Ag2HgGeSe2Te2 [C2], Na dopant on an Ag site, substitution level 1/8 / r2SCAN meta-GGA / lattice constant a: 13.76 Å / cell parameter along the b axis: 6.153 Å / length of lattice vector c: 6.105 Å / mean dopant–neighbour distance over the 4 closest atoms: 2.900 Å / change in cell volume per atom: 0.647 %
YScAg4 [P4/mmm] / DFT (PBEsol) / density of states within about 0.2 eV of the Fermi energy: 0.431 states/eV per atom / GH: 40.45 GPa / modulus of elasticity (Hill average): 106.4 GPa / elastic tensor component C11: 120.0 GPa / elastic tensor component C12: 88.44 GPa / elastic tensor component C13: 71.76 GPa
HgZn2Se3 [Cc], As dopant on a Se site (site 2 of 3), substitution level 1/18 / MACE-MPA-0 (machine-learned potential) / ΔE_sub: 1.17 eV
Mg4Bi3 [I-43d], neutral Bi-on-Mg antisite, 28-atom cell / DFT (PBEsol) / density of states within about 0.4 eV of the Fermi energy: 0.462 states/eV per atom
La4CoBi2 (100) [I4/mmm], 9.9 Å thick layer / HSE06 hybrid DFT / computed electronic band gap: 0.00 eV
Ca3Y [P4/nmm] / HSE06 hybrid DFT / computed electronic band gap: 0.00 eV
Pd3In [Pm-3m] / HSE12s / density of states within about 0.4 eV of the Fermi energy: 0.472 states/eV per atom
MgLu2TiO6 [R-3], (11-20) surface, 5.4 Å film / HISS / computed Eg^dir: 5.790 eV
Y5Si3 [Fmmm] / OFR2 / density of states within about 0.4 eV of the Fermi energy: 1.085 states/eV per atom
D024 TiPt3 [P6_3/mmc], W dopant on a Ti site (site 1 of 2), substitution level 1/8 / MACE-MPA-0 (machine-learned potential) / ΔE_sub: 2.66 eV
Hf2Ni9Sn [P4/mmm], neutral vacancy on the Ni sublattice (site 3 of 4), periodic cell with 48 atoms / r2SCAN meta-GGA / density of states within about 0.4 eV of the Fermi energy: 0.357 states/eV per atom
NbRuCo, (11-20) film, about 8 Å thick, with Al for the outermost Co / r2SCAN meta-GGA / density of states within about 0.2 eV of the Fermi energy: 0.662 states/eV per atom
Hf2TaIr5 [Pbam] / BEEF-vdW / density of states within about 0.4 eV of the Fermi energy: 0.476 states/eV per atom
L12 CrPt3 [Pm-3m], Co substituting for Pt, 1 in 24 / r2SCAN meta-GGA (remark: doubtful: the cells may be in different spin or electronic states, so their differences needn't come from the stated change) / density of states within about 0.4 eV of the Fermi energy: 1.016 states/eV per atom / degree of spin polarisation around EF: 52.34 % / total spin magnetic moment of the cell: 26.64 μ_B
Y5Ru4Ga [P4/mmm] / PET-OMAD-S (machine-learned potential) (remark: without LO-TO splitting) / highest Γ-point phonon frequency: 219 cm⁻¹
La4Bi2AsN2 (010) [C2/m], 6.2 Å thick layer / DFT (PBEsol) / E_surf: 0.79 J m-2
SrCaZn2Si2 (11-20) [P-3m1], 6.3 Å thick layer / DFT (PBEsol) / E_surf: 1.22 J m-2
Ag8Sn3 [C2/m], Ga dopant on a Sn site (next to 11 Ag and 1 Sn), substitution level 1/9 / r2SCAN meta-GGA / density of states within about 0.4 eV of the Fermi energy: 0.286 states/eV per atom
LaO2 (010) [C2/m], 6.1 Å thick layer / HSE06 hybrid DFT / electron affinity: 0.83 eV
MgAgCuIn (110) [F-43m], 4.6 Å thick layer / PET-OMat-S (machine-learned potential) / E_surf: 0.68 J m-2
LaPdGeP (100) [P4/nmm], 8.3 Å thick layer / r2SCAN meta-GGA / mean nearest-neighbour distance: 2.501 Å / vertical distance between the film's topmost and bottommost nuclei: 6.770 Å / separation of the closest pair of atoms: 2.317 Å
Ag2Cu [P3m1], Au substituting for Ag (site 6 of 6), 1 in 24 / DFT (PBEsol) / density of states within about 0.4 eV of the Fermi energy: 0.272 states/eV per atom
MgYIr4 [F-43m], neutral antisite Y on the Ir sublattice, periodic cell with 24 atoms / DFT (PBEsol) / density of states within about 0.4 eV of the Fermi energy: 0.724 states/eV per atom
Sc2Zn2Al (100) [P4/mbm], 13.4 Å thick layer / SG4 / work function Φ: 3.18 eV